DFT results

Crystal	Symmetry	Theory	Result
C6H5BF2O2	P21/c	r2SCAN+rVV10	nearest-neighbour bond length d(H–O) 0.97 Å; nearest-neighbour bond length d(C–H) 1.08 Å; nearest-neighbour bond length d(B–O) 1.36 Å; nearest-neighbour bond length d(C–F) 1.36 Å; shortest C–C distance 1.38 Å
NiMo₃	Cmmm, #65	r²SCAN	nearest-neighbour bond length d(Mo–Ni) 2.54 Å; shortest Mo–Mo distance 2.66 Å
BiTlRbCs	Imm2, #44	r2SCAN+rVV10	nearest-neighbour bond length d(Tl–Bi) 3.07 Å; nearest-neighbour bond length d(Cs–Rb) 3.83 Å
Ta₅CeK₂O₁₅	P4/mbm, #127	r2SCAN+U	nearest-neighbour bond length d(Ta–O) 1.90 Å; nearest-neighbour bond length d(Ce–O) 2.63 Å; nearest-neighbour bond length d(K–O) 2.82 Å
Au₅Ca₆As	Immm, #71	r²SCAN	nearest-neighbour bond length d(Ca–Au) 3.03 Å; nearest-neighbour bond length d(Ca–As) 3.08 Å
Au₅SrBa₁₂	Immm, #71	r²SCAN	shortest Au–Au distance 3.00 Å; nearest-neighbour bond length d(Ba–Au) 3.23 Å; nearest-neighbour bond length d(Ba–Sr) 4.26 Å
InMgAs	R3̄m, #166	r2SCAN+rVV10	nearest-neighbour bond length d(Mg–As) 2.61 Å; nearest-neighbour bond length d(In–As) 3.07 Å
C₁₂H₁₁Br₂HgN₃O₂	P1̄, #2	r2SCAN+rVV10	nearest-neighbour bond length d(N–H) 1.01 Å; nearest-neighbour bond length d(C–H) 1.08 Å; nearest-neighbour bond length d(C–O) 1.22 Å; nearest-neighbour bond length d(C–N) 1.33 Å; nearest-neighbour bond length d(Hg–N) 2.45 Å; nearest-neighbour bond length d(Hg–Br) 2.49 Å
CsLiCuBr4	P-1	r2SCAN+rVV10	nearest-neighbour bond length d(Cu–Br) 2.36 Å; nearest-neighbour bond length d(Li–Br) 2.55 Å; nearest-neighbour bond length d(Cs–Br) 3.67 Å
CH₆Br₃CaN₃	Pnma, #62	r2SCAN+rVV10	nearest-neighbour bond length d(N–H) 1.01 Å; nearest-neighbour bond length d(C–N) 1.33 Å; nearest-neighbour bond length d(H–Br) 2.44 Å; nearest-neighbour bond length d(Ca–Br) 2.87 Å
K4Pu3ZrS8	R-3m	r2SCAN+rVV10	nearest-neighbour bond length d(Zr–S) 2.63 Å; nearest-neighbour bond length d(Pu–S) 2.80 Å; nearest-neighbour bond length d(K–S) 3.13 Å
Sr4Rh	Cmmm	r2SCAN+rVV10	nearest-neighbour bond length d(Sr–Rh) 2.88 Å
Zr2SbAs	P63/mmc	r²SCAN	nearest-neighbour bond length d(Zr–As) 2.69 Å; nearest-neighbour bond length d(Zr–Sb) 2.96 Å
HfOSCl6	P21/c	r2SCAN+rVV10	nearest-neighbour bond length d(O–S) 1.48 Å; nearest-neighbour bond length d(S–Cl) 2.05 Å; nearest-neighbour bond length d(Hf–O) 2.23 Å; nearest-neighbour bond length d(Hf–Cl) 2.34 Å
IrRuV₂	Immm, #71	r²SCAN	shortest V–V distance 2.49 Å; nearest-neighbour bond length d(V–Ir) 2.61 Å; nearest-neighbour bond length d(V–Ru) 2.62 Å
AgTcO4Br	C2/m	r²SCAN	nearest-neighbour bond length d(Tc–O) 1.68 Å; nearest-neighbour bond length d(Ag–O) 2.16 Å; shortest Br–Br distance 2.57 Å
C₉H₁₂BrN₃O₄S	P1̄, #2	r2SCAN+rVV10	nearest-neighbour bond length d(C–H) 1.08 Å; nearest-neighbour bond length d(C–O) 1.22 Å; nearest-neighbour bond length d(C–N) 1.30 Å; shortest C–C distance 1.35 Å; nearest-neighbour bond length d(O–S) 1.43 Å; nearest-neighbour bond length d(C–Br) 1.90 Å
NaFeBr3	Ama2	r2SCAN+U+rVV10	nearest-neighbour bond length d(Fe–Br) 2.41 Å; nearest-neighbour bond length d(Na–Br) 2.87 Å
Ta₄SiSb₂	I4/mcm, #140	r²SCAN	shortest Si–Si distance 2.44 Å; nearest-neighbour bond length d(Ta–Si) 2.61 Å; nearest-neighbour bond length d(Ta–Sb) 2.85 Å
Al₇Ca₂	R3̄m, #166	r²SCAN	shortest Al–Al distance 2.70 Å; nearest-neighbour bond length d(Ca–Al) 3.24 Å
Zr2AuIn	P4/mmm	r²SCAN	nearest-neighbour bond length d(Au–In) 3.07 Å; shortest Zr–Zr distance 3.07 Å
CuCs₂AsO₄	P2₁/m, #11	r²SCAN	nearest-neighbour bond length d(As–O) 1.68 Å; nearest-neighbour bond length d(Cu–O) 1.82 Å; nearest-neighbour bond length d(Cs–O) 3.01 Å
AmCu₆O₈Cl	Fm3̄m, #225	r2SCAN+U	nearest-neighbour bond length d(Cu–O) 1.93 Å; nearest-neighbour bond length d(Am–O) 2.30 Å; nearest-neighbour bond length d(Cu–Cl) 3.28 Å
Ag₃Pt₅	C2/m, #12	r²SCAN	shortest Pt–Pt distance 2.74 Å; shortest Ag–Ag distance 2.78 Å
TiFeTlS₃	P1̄, #2	r²SCAN	nearest-neighbour bond length d(Fe–S) 2.26 Å; nearest-neighbour bond length d(Ti–S) 2.40 Å; nearest-neighbour bond length d(Tl–S) 3.08 Å
Bi₂IrMg₈	C2/m, #12	r²SCAN	nearest-neighbour bond length d(Mg–Ir) 2.62 Å; shortest Mg–Mg distance 2.88 Å; nearest-neighbour bond length d(Mg–Bi) 3.02 Å
RhFe₂Ba₃O₉	P3̄m1, #164	r2SCAN+U	nearest-neighbour bond length d(Fe–O) 1.93 Å; nearest-neighbour bond length d(Rh–O) 1.95 Å; nearest-neighbour bond length d(Ba–O) 2.83 Å
Sr2PdPt3As4	P-4m2	r²SCAN	nearest-neighbour bond length d(Pt–As) 2.51 Å; nearest-neighbour bond length d(Pd–As) 2.59 Å; nearest-neighbour bond length d(Sr–As) 3.34 Å
K3Ag2NiBr9	P21/m	r2SCAN+U+rVV10	nearest-neighbour bond length d(Ni–Br) 2.47 Å; nearest-neighbour bond length d(Ag–Br) 2.64 Å; nearest-neighbour bond length d(K–Br) 3.22 Å
RuRb₂F₈	C2/m, #12	r²SCAN	nearest-neighbour bond length d(Ru–F) 1.86 Å; shortest F–F distance 1.98 Å; nearest-neighbour bond length d(Rb–F) 2.74 Å
InRhGe	P6̄2m, #189	r²SCAN	nearest-neighbour bond length d(Rh–Ge) 2.59 Å; nearest-neighbour bond length d(Rh–In) 2.75 Å
ZrN2I4	P-1	r2SCAN+rVV10	shortest N–N distance 1.10 Å; nearest-neighbour bond length d(Zr–I) 2.77 Å